First-principles data

HISS run on Cl on O's site in amorphous In-Ga-Zn oxide (In:Ga:Zn = 5:1:6), mean over sites (remark: a learned potential made the glass; not checked against measurements; a lower hop is often missed; one hop doesn't show how mobile it is; the sites that gave a value needn't be typical) finished: minimum Cl jump barrier, charge state +1 = 1.60 eV
HSE run on O interstitial in an amorphous In-Zn mixed oxide (In:Zn = 1:2 by moles of metal), mean over 3 sites with 2 In + 2 Zn around the defect's anion (remark: a learned potential made the glass; not checked against measurements; it may sooner change its charge at some sites; a lower hop is often missed) finished: lowest single-hop barrier (charge -2, the spare oxide ion moves on) = 0.53 eV
HSE run on (O2)_i in amorphous In–Ga–Zn–O (In:Ga:Zn = 1:3:2), mean over sites beside voids (remark: a learned potential made the glass; not checked against measurements; it may sooner change its charge at most sites; a lower hop is often missed; one hop doesn't show how mobile it is; the sites that gave a value needn't be typical) finished: lowest Em (single O2 hop, q = 0) = 1.86 eV
DD-PBE0 run on fluorine interstitial (F_i) in a-In-Ga-Zn-O with In:Ga:Zn = 3:1:2, mean over sites (remark: a learned potential made the glass; not checked against measurements; a lower hop is often missed; one hop doesn't show how mobile it is) finished: minimum F jump barrier, charge state -1 = 1.03 eV
HSE06 (relaxed in HSE06) run on O vacancy with one H inside, in amorphous InMgO (cation ratio In:Mg = 5:1), mean over sites (remark: a learned potential made the glass; not checked against measurements; in r2SCAN it would probably ionise first at some sites) finished: lowest barrier for a single H hop between metal atoms, charge state +1 = 1.22 eV
HSE run on V_O defect in amorphous In-Ga-Zn oxide, In/Ga/Zn = 5/1/3, mean over 4 sites with 3 In + 1 Zn around the O site (remark: a learned potential made the glass; not checked against measurements) finished: smallest single-jump barrier for the vacancy to move, charge +2 = 0.63 eV
DD-PBE0 run on low-density a-InGaZnO4 (5.53 g/cm³) with interstitial O, mean over sites (remark: a learned potential made the glass; not checked against measurements; it may sooner change its charge at most sites; a lower hop is often missed) finished: lowest single-hop barrier (charge 0, the O-O bond passes to another pair of O) = 1.65 eV
HSE run on an O vacancy holding one H in amorphous In-Sn-Zn oxide (In:Sn:Zn = 4:1:1), mean over sites (remark: a learned potential made the glass; not checked against measurements; in r2SCAN it would probably ionise first at some sites) finished: lowest barrier for a single H hop between metal atoms, charge state +1 = 1.49 eV, easiest single-hop barrier for conversion of metal-bound hydrogen to hydroxyl, charge state +1 = 0.96 eV
DD-PBE0 run on O vacancy with one H inside, in amorphous SnZnO (cation ratio Sn:Zn = 1:2), mean over sites (remark: a learned potential made the glass; not checked against measurements) finished: easiest single-hop barrier for conversion of metal-bound hydrogen to hydroxyl, charge state +1 = 1.03 eV, lowest barrier for a single H hop between metal atoms, charge state +1 = 1.78 eV
HSE run on F interstitial in an amorphous Ga-Zn mixed oxide (Ga:Zn = 1:5 by moles of metal), mean over 5 sites with 2 Zn around the defect's anion (remark: a learned potential made the glass; not checked against measurements; a lower hop is often missed; one hop doesn't show how mobile it is) finished: minimum F jump barrier, charge state -1 = 0.84 eV
HSE06 (relaxed in HSE06) run on one H atom captured in an O vacancy in a-InGaMgO_x (In:Ga:Mg = 1:1:1), mean over sites (remark: a learned potential made the glass; not checked against measurements) finished: easiest single-hop barrier for conversion of metal-bound hydrogen to hydroxyl, charge state +1 = 1.12 eV, lowest barrier for a single H hop between metal atoms, charge state +1 = 1.71 eV
DD-PBE0 run on O-site F dopant in amorphous InGaZnO (In/Ga/Zn = 2/1/2), mean over sites (remark: a learned potential made the glass; not checked against measurements; a lower hop is often missed; one hop doesn't show how mobile it is) finished: minimum F jump barrier, charge state +1 = 1.48 eV
HISS run on V_O–H complex, with one H inside the vacancy, in a-InGaSnZnO (In:Ga:Sn:Zn = 2:1:1:2), mean over sites (remark: a learned potential made the glass; not checked against measurements) finished: lowest barrier for a single H hop between metal atoms, charge state +1 = 1.62 eV
HSE run on (H2)_i in amorphous In–Ga–Zn–O (In:Ga:Zn = 4:2:3), mean over sites beside voids (remark: a learned potential made the glass; not checked against measurements) finished: lowest Em (single H2 hop, q = 0) = 1.32 eV
DD-PBE0 run on O interstitial in an amorphous Ga-Zn mixed oxide (Ga:Zn = 5:1 by moles of metal), mean over sites (remark: a learned potential made the glass; not checked against measurements; a lower hop is often missed) finished: lowest single-hop barrier (charge -2, the spare oxide ion moves on) = 1.09 eV
DD-PBE0 run on interstitial O in amorphous In-Ga oxide (In:Ga = 1:1), mean over sites (remark: a learned potential made the glass; not checked against measurements; it may sooner change its charge at most sites; a lower hop is often missed) finished: lowest single-hop barrier (charge 0, the O-O bond passes to another pair of O) = 1.29 eV